r²SCAN+SOC gives a neutral Ar interstitial in Ba4ZnAl [P4/mmm] (24-atom cell, from the pure elements) (remark: doubtful: it includes the strain energy of another functional's geometry) a formation energy of 1.4 eV.
r²SCAN predicts that the neutral point defect V(O) (1-fold site) in ScInW2O8 [P-3m1] (36-site supercell, all Δμ = 0 relative to the elemental phases) has a formation energy of 4.9 eV.
vdW-DF-cx gives the neutral point defect Ag(Au) in HfAuAg [P4/nmm] (24-site supercell, all Δμ = 0 relative to the elemental phases) (remark: doubtful: it includes the strain energy of another functional's geometry) a formation energy of 0.8 eV.
r²SCAN gives the neutral point defect V(Au) (site 2 of 2) in Au6AgSn [P-6m2] (24-site supercell, all Δμ = 0 relative to the elemental phases) a formation energy of 0.2 eV.
HSE06 predicts that a neutral Sc-on-Mg antisite in MgLa5Sc2 [I4mm] (32-atom cell, from the pure elements) (remark: doubtful: it includes the strain energy of another functional's geometry) has a formation energy of 0.2 eV.
optB86b-vdW predicts that the neutral point defect S(i) in SrSnS3 [Cmcm] (30-site supercell, all Δμ = 0 relative to the elemental phases) (remark: doubtful: it includes the strain energy of another functional's geometry) has a formation energy of 1.1 eV.
r²SCAN gives the neutral point defect As(i) in ordered In0.25Al0.75As0.75Sb0.25 [R3m] (32-site supercell, all Δμ = 0 relative to the elemental phases) a formation energy of 3.2 eV.
r²SCAN gives the neutral point defect V(Al) (12-fold site) in NiCuAl4 [P-3m1] (24-site supercell, all Δμ = 0 relative to the elemental phases) a formation energy of 1.3 eV.
SG4 gives a neutral Na vacancy in NaLiBa2H6 [P4/mmm] (40-atom cell, from the pure elements) a formation energy of 2.5 eV.
GAM predicts that the neutral point defect H(i) in FeNi14Si [P4/mmm] (32-site supercell, all Δμ = 0 relative to the elemental phases) (remark: doubtful: it includes the strain energy of another functional's geometry) has a formation energy of 0.1 eV.
PET-MAD-S 1.6 (machine-learned potential) predicts that a neutral Nb vacancy (site 5 of 6) in Nb10Ga3Sn3 [P1] (32-atom cell, from the pure elements) has a formation energy of 2.0 eV.
PBEsol gives the neutral point defect Ga(i) in In4Ga2AlAs7 [Cm] (42-site supercell, all Δμ = 0 relative to the elemental phases) a formation energy of 1.9 eV.
HSE06 gives a neutral Zr vacancy in Zr3TiNb3N8 [R-3m] (30-atom cell, from the pure elements) (remark: doubtful: it includes the strain energy of another functional's geometry) a formation energy of 3.5 eV.
PBEsol predicts that the neutral point defect O(i) in skutterudite EuFe4Sb12 (34-site supercell, all Δμ = 0 relative to the elemental phases) (remark: not the ground state) has a formation energy of -1.5 eV.
PET-OMAD-S (machine-learned potential) predicts that a neutral Br interstitial in Cs2NbBr2I4 [I4/mmm] (36-atom cell, from the pure elements) has a formation energy of -0.1 eV.
HSE06 predicts that the neutral point defect V(Rh) in MgRh2Pt [P4/mmm] (32-site supercell, all Δμ = 0 relative to the elemental phases) (remark: doubtful: it includes the strain energy of another functional's geometry) has a formation energy of 1.7 eV.